Simulation summary

compound & system & functional & remark & result \\
\hline
polar Pca2₁ phase of Hf$_{0.25}$Zr$_{0.75}$O$_2$ with 6.25 cat.% Ti & zero stress, one Zr$_{23}$Hf$_7$Ti$_2$O$_{64}$ SQS supercell, coherent switching, oxygen moving across the cation planes, Pbcm pathway & r2SCAN+rVV10 & not checked against measurements & energy barrier for polarization reversal 125.9 meV per formula unit; energy of the switched state relative to the initial state, with the dopant sites unchanged 0.3 meV per formula unit; P$_s$ = ΔP/2 along the c axis 68.4 μC/cm² \\
wurtzite Zn$_{0.67}$Mg$_{0.33}$O doped with Ti (4.17% of cation sites), charge-compensated by cation vacancies (4.17% of cation sites) & fully relaxed, one Zn$_{28}$Mg$_{16}$Ti$_2$O$_{48}$ SQS, uniform switching through the layered hexagonal (P6_3/mmc) structure & HSE06 on r2SCAN+rVV10 geometries & not checked against measurements & energy barrier for polarization reversal 18.9 meV per formula unit \\
gallium-doped ZrO$_2$ in the polar Pca2_1 phase, Ga on 6.25% of cation sites with compensating V_O on 1.56% of O sites & (111) layer under equibiaxial strain of -1%, one Zr$_{30}$Ga$_2$O$_{63}$ special quasi-random cell, domain-wall-free switching through Pbcm with oxygen displaced across the cation layers & HSE06 on r2SCAN+rVV10 geometries & not checked against measurements; the polar phase is strongly distorted & energy barrier for polarization reversal 151.1 meV per formula unit \\
wz-GaN alloyed with As at an anion fraction of 4.17% & unstressed, Ga$_{48}$N$_{46}$As$_2$ simulation cell, polarization switching of 48 f.u. along the lowest unconstrained path identified & LDA & not checked against measurements & energy barrier for polarization reversal 116.7 meV per formula unit \\
lanthanum-doped HfO$_2$ in the polar Pca2_1 phase, La on 6.25% of cation sites with compensating V_O on 1.56% of O sites & (001) thin film, -1% epitaxial strain, one Hf$_{30}$La$_2$O$_{63}$ SQS supercell, lowest unconstrained path found for ferroelectric switching of 32 f.u. & PBEsol & not checked against measurements & energy barrier for polarization reversal 31.5 meV per formula unit \\
o-ZrO$_2$ (Pca2₁, polar) & (101) film, biaxial strain ε = +2%, uniform switching, tetragonal pathway & r2SCAN & not checked against measurements & energy barrier for polarization reversal 24.0 meV per formula unit; P$_s$ = ΔP/2 along the c axis 44.8 μC/cm² \\
magnesium-doped HfO$_2$ in the polar Pca2_1 phase, Mg on 6.25% of cation sites with compensating V_O on 3.12% of O sites & (111) thin film, +2% epitaxial strain, one Hf$_{30}$Mg$_2$O$_{62}$ SQS supercell, lowest unconstrained path found for ferroelectric switching of 32 f.u. & HSE06 on r2SCAN+rVV10 geometries & not checked against measurements & energy barrier for polarization reversal 23.7 meV per formula unit \\
wurtzite AlN with Ca on 16.7% of the cation sites and Zr on 16.7% of the cation sites & (0001) film at 0% biaxial strain, one quasi-random Al32Ca8Zr8N48 cell, uniform polarization reversal through the layered hexagonal structure & r2SCAN+rVV10 & not checked against measurements & energy barrier for polarization reversal 307.2 meV per formula unit; energy of the switched state relative to the initial state, with the dopant sites unchanged -16.9 meV per formula unit; P$_s$ = ΔP/2 along the c axis 111.1 μC/cm² \\
wurtzite AlN doped with Zr (6.25% of cation sites), charge-compensated by cation vacancies (2.08% of cation sites) & (0001) epitaxial film, biaxial strain of +3%, alloy modelled by one Al$_{44}$Zr$_3$N$_{48}$ SQS, spatially uniform P reversal passing through hexagonal BN-like layers & PBEsol & not checked against measurements & energy barrier for polarization reversal 112.6 meV per formula unit; energy of the switched state relative to the initial state, with the dopant sites unchanged 0.1 meV per formula unit; P$_s$ = ΔP/2 along the c axis 107.3 μC/cm² \\
polar Pca2₁ phase of Hf$_{0.5}$Zr$_{0.5}$O$_2$ with 3.12 cat.% Sr and 6.25 cat.% Ta & zero external stress, single Zr$_{15}$Hf$_{14}$Ta$_2$SrO$_{64}$ SQS cell, lowest-lying free (unconstrained) switching path found, 32-f.u. cell & LDA & not checked against measurements & energy barrier for polarization reversal 42.2 meV per formula unit \\
wurtzite Zn0.67Mg0.33O with Ce on 4.17% of the cation sites and compensating vacancies on 4.17% of the cation sites & stress-free, one quasi-random Zn28Mg16Ce2O48 cell, uniform polarization reversal through the layered hexagonal structure & r2SCAN+rVV10 & not checked against measurements & energy barrier for polarization reversal 32.2 meV per formula unit; energy of the switched state relative to the initial state, with the dopant sites unchanged -8.6 meV per formula unit; P$_s$ = ΔP/2 along the c axis 70.1 μC/cm² \\
polar Pca2₁ phase of HfO$_2$ with 6.25 cat.% Ba and 12.5 cat.% Ta & zero stress, single Hf$_{26}$Ta$_4$Ba$_2$O$_{64}$ SQS, homogeneous polarization switching via the tetragonal phase & LDA & not checked against measurements; the tetragonal structure is no minimum here, so the path may pass by others & energy barrier for polarization reversal 51.0 meV per formula unit; energy of the switched state relative to the initial state, with the dopant sites unchanged -14.1 meV per formula unit; P$_s$ = ΔP/2 along the c axis 56.7 μC/cm² \\
calcium-doped HfO$_2$ in the polar Pca2_1 phase, Ca on 6.25% of cation sites with compensating V_O on 3.12% of O sites & (001) thin film, 0% epitaxial strain, one Hf$_{30}$Ca$_2$O$_{62}$ SQS supercell, lowest unconstrained path found for ferroelectric switching of 32 f.u. & HSE06 on r2SCAN+rVV10 geometries & not checked against measurements; the path passes a structure below both polar states & energy barrier for polarization reversal 31.7 meV per formula unit \\
magnesium-doped Hf$_{0.25}$Zr$_{0.75}$O$_2$ in the polar Pca2_1 phase, Mg on 3.12% of cation sites with compensating V_O on 1.56% of O sites & zero stress, one Zr$_{24}$Hf$_7$MgO$_{63}$ SQS supercell, coherent switching, oxygen moving across the cation planes, Pbcm pathway & r2SCAN+rVV10 & not checked against measurements & energy barrier for polarization reversal 132.6 meV per formula unit; energy of the switched state relative to the initial state, with the dopant sites unchanged 0.1 meV per formula unit; P$_s$ = ΔP/2 along the c axis 65.9 μC/cm² \\
zinc- and hafnium-codoped wurtzite AlN, with 8.33% and 8.33% of cation sites occupied, respectively & (0001) thin film, 0% epitaxial strain, one Al$_{40}$Zn$_4$Hf$_4$N$_{48}$ SQS supercell, lowest unconstrained path found for ferroelectric switching of 48 f.u. & r2SCAN+rVV10 & not checked against measurements & energy barrier for polarization reversal 83.1 meV per formula unit \\
calcium- and titanium-codoped wurtzite AlN, with 16.7% and 16.7% of cation sites occupied, respectively & (0001) thin film, +3% epitaxial strain, one Al$_{32}$Ca$_8$Ti$_8$N$_{48}$ SQS supercell, lowest unconstrained path found for ferroelectric switching of 48 f.u. & HSE06 on r2SCAN+rVV10 geometries & not checked against measurements & energy barrier for polarization reversal 38.0 meV per formula unit \\
polar orthorhombic (Pca21) HfO2 with Gd on 6.25% of the cation sites and compensating vacancies on 1.56% of the O sites & (111) film at +1% biaxial strain, one quasi-random Hf30Gd2O63 cell, uniform polarization reversal through the tetragonal structure & r2SCAN & not checked against measurements & energy barrier for polarization reversal 66.4 meV per formula unit; energy of the switched state relative to the initial state, with the dopant sites unchanged 20.7 meV per formula unit; P$_s$ = ΔP/2 along the c axis 44.9 μC/cm² \\
polar orthorhombic (Pca21) HfO2 with Ca on 3.12% of the cation sites and W on 3.12% of the cation sites & stress-free, one quasi-random Hf30CaWO64 cell, uniform polarization reversal with the polar and spacer layers swapping roles & LDA & not checked against measurements; the band's highest image may be no saddle; another path to the same state is lower & energy barrier for polarization reversal 116.0 meV per formula unit \\
wurtzite ZnO with Li on 4.17% of the cation sites and Al on 4.17% of the cation sites & stress-free, one quasi-random Zn44Li2Al2O48 cell, uniform polarization reversal through the layered hexagonal structure & LDA & not checked against measurements & energy barrier for polarization reversal 108.4 meV per formula unit; energy of the switched state relative to the initial state, with the dopant sites unchanged -1.0 meV per formula unit; P$_s$ = ΔP/2 along the c axis 88.6 μC/cm² \\
zinc- and zirconium-codoped wurtzite AlN, with 8.33% and 8.33% of cation sites occupied, respectively & (0001) epitaxial film, biaxial strain of -1%, alloy modelled by one Al$_{40}$Zn$_4$Zr$_4$N$_{48}$ SQS, spatially uniform P reversal passing through hexagonal BN-like layers & HSE06 on r2SCAN+rVV10 geometries & not checked against measurements & energy barrier for polarization reversal 423.2 meV per formula unit \\
w-Al$_{0.75}$Sc$_{0.25}$N with 6.25% O on the anion sublattice and 2.08% compensating vacancies on the cation sublattice & (0001) thin film, -3% epitaxial strain, one Al$_{35}$Sc$_{12}$N$_{45}$O$_3$ SQS supercell, lowest unconstrained path found for ferroelectric switching of 48 f.u. & r2SCAN+rVV10 & not checked against measurements & energy barrier for polarization reversal 79.6 meV per formula unit \\
polar orthorhombic (Pca21) HfO2 with Ti on 12.5% of the cation sites & (111) film at 0% biaxial strain, one quasi-random Hf28Ti4O64 cell, uniform polarization reversal with oxygen crossing the cation planes, through Pbcm & r2SCAN+rVV10 & not checked against measurements & energy barrier for polarization reversal 137.2 meV per formula unit; energy of the switched state relative to the initial state, with the dopant sites unchanged -0.2 meV per formula unit; P$_s$ = ΔP/2 along the c axis 69.7 μC/cm²; spontaneous polarisation normal to the film surface, P$_s$,⊥ 40.6 μC/cm² \\
scandium-doped HfO$_2$ in the polar Pca2_1 phase, Sc on 6.25% of cation sites with compensating V_O on 1.56% of O sites & Hf$_{30}$Sc$_2$O$_{63}$ SQS (one configuration), (001) film strained biaxially by -1%, collective polarization reversal with role reversal of polar and spacer layers & PBEsol & not checked against measurements & energy barrier for polarization reversal 67.1 meV per formula unit; energy of the switched state relative to the initial state, with the dopant sites unchanged 15.3 meV per formula unit; P$_s$ = ΔP/2 along the c axis 53.3 μC/cm² \\
polar orthorhombic (Pca21) ZrO2 with S on 3.12% of the anion sites & stress-free, Zr32O62S2 cell, uniform polarization reversal with oxygen crossing the cation planes, through Pbcm & r2SCAN & not checked against measurements & energy barrier for polarization reversal 96.7 meV per formula unit; energy of the switched state relative to the initial state, with the dopant sites unchanged 0.1 meV per formula unit; P$_s$ = ΔP/2 along the c axis 59.8 μC/cm² \\
lithium- and boron-codoped wurtzite ZnO, with 8.33% and 8.33% of cation sites occupied, respectively & fully relaxed, one Zn$_{40}$Li$_4$B$_4$O$_{48}$ SQS, uniform switching through the layered hexagonal (P6_3/mmc) structure & r2SCAN+rVV10 & not checked against measurements & energy barrier for polarization reversal 150.0 meV per formula unit; energy of the switched state relative to the initial state, with the dopant sites unchanged -3.7 meV per formula unit; P$_s$ = ΔP/2 along the c axis 89.3 μC/cm² \\
wurtzite ZnO doped with Si (2.08% of cation sites), charge-compensated by cation vacancies (2.08% of cation sites) & zero external stress, single Zn$_{46}$SiO$_{48}$ SQS cell, lowest-lying free (unconstrained) switching path found, 48-f.u. cell & r2SCAN & not checked against measurements & energy barrier for polarization reversal 54.4 meV per formula unit \\
lanthanum-doped ZrO$_2$ in the polar Pca2_1 phase, La on 6.25% of cation sites with compensating V_O on 1.56% of O sites & (001) thin film, -1% epitaxial strain, one Zr$_{30}$La$_2$O$_{63}$ SQS supercell, lowest unconstrained path found for ferroelectric switching of 32 f.u. & r2SCAN+rVV10 & not checked against measurements & energy barrier for polarization reversal 31.0 meV per formula unit \\
calcium- and zirconium-codoped wurtzite GaN, with 16.7% and 16.7% of cation sites occupied, respectively & (0001) thin film, 0% epitaxial strain, one Ga$_{32}$Ca$_8$Zr$_8$N$_{48}$ SQS supercell, lowest unconstrained path found for ferroelectric switching of 48 f.u. & LDA & not checked against measurements & energy barrier for polarization reversal 67.7 meV per formula unit \\
calcium- and titanium-codoped wurtzite Al$_{0.67}$Sc$_{0.33}$N, with 2.08% and 2.08% of cation sites occupied, respectively & fully relaxed, one Al$_{30}$Sc$_{16}$TiCaN$_{48}$ SQS, uniform switching through the layered hexagonal (P6_3/mmc) structure & r2SCAN & not checked against measurements & energy barrier for polarization reversal 85.1 meV per formula unit; energy of the switched state relative to the initial state, with the dopant sites unchanged 9.3 meV per formula unit; P$_s$ = ΔP/2 along the c axis 108.8 μC/cm² \\
Ca-substituted wurtzite ZnO (25% cation-site substitution) & (0001) thin film, 0% epitaxial strain, one Zn$_{36}$Ca$_{12}$O$_{48}$ SQS supercell, lowest unconstrained path found for ferroelectric switching of 48 f.u. & r2SCAN+rVV10 & not checked against measurements & energy barrier for polarization reversal 46.2 meV per formula unit \\
zinc-doped ZrO$_2$ in the polar Pca2_1 phase, Zn on 3.12% of cation sites with compensating V_O on 1.56% of O sites & (001) layer under equibiaxial strain of -2%, one Zr$_{31}$ZnO$_{63}$ special quasi-random cell, domain-wall-free switching through Pbcm with oxygen displaced across the cation layers & r2SCAN+rVV10 & not checked against measurements & energy barrier for polarization reversal 115.0 meV per formula unit; energy of the switched state relative to the initial state, with the dopant sites unchanged 0.0 meV per formula unit; P$_s$ = ΔP/2 along the c axis 63.6 μC/cm² \\
erbium-doped ZrO$_2$ in the polar Pca2_1 phase, Er on 6.25% of cation sites with compensating V_O on 1.56% of O sites & (001) epitaxial film, biaxial strain of 0%, alloy modelled by one Zr$_{30}$Er$_2$O$_{63}$ SQS, spatially uniform switching via a tetragonal structure & PBEsol & not checked against measurements & energy barrier for polarization reversal 31.4 meV per formula unit; energy of the switched state relative to the initial state, with the dopant sites unchanged 11.7 meV per formula unit; P$_s$ = ΔP/2 along the c axis 49.1 μC/cm² \\